DFT results

r²SCAN predicts that ordered Ba0.75Ca0.25F2 (#139) has a rms displacement along one axis at 0 K (Ba) of 0.037 Å, a rms displacement along one axis at 0 K (Ca) of 0.051 Å and a rms displacement along one axis at 0 K (F) of 0.067 Å.